Computed values

## SrRhIrGe2 [I-4m2]
rSCAN results
density of states within about 0.4 eV of the Fermi level: 0.289 states/eV per atom

## W2Ga2Al7 [C2/m]
optB86b-vdW results
density of states within about 0.4 eV of the Fermi level: 0.371 states/eV per atom

## Rh4CuAl3 [R-3m], neutral Cu vacancy, 32-atom simulation cell
r2SCAN meta-GGA results
density of states within about 0.4 eV of the Fermi level: 0.373 states/eV per atom

## Mg14GaSn [P-6m2]
GGA-PBEsol results
density of states within about 0.4 eV of the Fermi level: 0.418 states/eV per atom

## Co3Ga4 [R-3m]
r2SCAN meta-GGA results
density of states within about 0.4 eV of the Fermi level: 0.689 states/eV per atom

## ordered W0.5Mo0.5 [R3], neutral Mo vacancy (12-fold site), 32-atom simulation cell
r2SCAN meta-GGA results
density of states within about 0.4 eV of the Fermi level: 0.552 states/eV per atom

## Y3Ru2Al9 [Immm]
HSEsol results
density of states within about 0.4 eV of the Fermi level: 0.312 states/eV per atom

## Mg2Ag5Cu [Pbam]
HSEsol results
density of states within about 0.4 eV of the Fermi level: 0.236 states/eV per atom